{"compound": "amorphous InGaZnO4", "system": "O atom (bonded to 2 In and 2 Zn; 3.75 Å from the defect) at interstitial H (charge -1; as H on metal; nearest metals Ga at 1.6 Å, Zn at 1.8 Å, Zn at 2.9 Å, Ga at 3.1 Å and Zn at 3.5 Å)", "method": "LAK on r2SCAN geometries", "remark": "such values missed their lab check; a learned potential made the glass; usually not the lowest form at this charge; includes a lasting rearrangement of the glass", "¹⁷O QCC (C_Q) [MHz]": -3.07}